First-principles data

1. orthorhombic SbSBr (No. 62), Te atom occupying a Br lattice site, 1/8 substitution: PBE+D3(BJ) cell spin magnetic moment 0.928 Bohr magnetons, highest spin moment of any atom 0.332 Bohr magnetons